Calculated properties

DFT-PBEsol gives monolayer CuInP₂Se₆ with a CuInP₂S₆-type structure (under +4% biaxial strain, homogeneous polarization switching with fixed lattice constants) (remark: not checked against measurements) a switching barrier of 130.65 meV per 10-atom cell.